Calculated properties

r²SCAN+rVV10 predicts that the band of the antisymmetric C-H stretch of CH2 bonded to two C (one mode per cell) at the reacting site before the step O-Ru(EtCp)* + N2H4 → O-Ru(NHNH2)* + EtCpH (earlier: Ru(EtCp)(dmpd) binds at O-H and loses dmpd as Hdmpd; dmpd = 2,4-dimethylpentadienyl) on α-cristobalite SiO$_2$(101) surface with 4.9 single silanol groups per nm² (1.6 nm² surface cell) (remark: such values missed their lab check in r2SCAN+rVV10) has a harmonic wavenumber of 3035 cm-1, an anharmonic wavenumber (Morse estimate) of 2906 cm-1 and a harmonic wavenumber with D in place of H of 2245 cm-1.